Computed values

monoclinic HfO2, W atom occupying a Hf lattice site next to a Sc atom occupying a Hf lattice site, charge 0, spin 1/2, about C1 symmetry, nucleus: Sc with 7 O at 2.05 to 2.31 Å, part of the defect, 3.26 Å from the atom with the most spin
functional: HSE06
remark: transition-metal guests' couplings missed their lab check
a_iso(⁴⁵Sc): 9.18 MHz
axial ⁴⁵Sc HFC parameter b (A∥ = A_iso + 2b): 1.00 MHz